Simulation summary

With AM05, we obtain for MgHgS2 (I-42d) a hole effective mass (harmonic mean over directions) of 0.425 mₑ.
Calculations on orthorhombic tantalum pentoxide (Pmmn, No. 59) (-1% equibiaxial strain in (001)) with TM yield an energy relative to the unstrained structure of 4.211 meV/atom and a mean biaxial stress (tension positive) of -4.521 GPa.
Calculations on TaPd2 (Immm) (+3.6% biaxial strain in the (001) plane) with LDA (remark: without LO-TO splitting) yield a highest Γ-point phonon frequency of 217 cm^-1.
With HSE06, we obtain for MgBeZn4Te6 (P3m1) a theoretical Eg (direct) of 2.462 eV.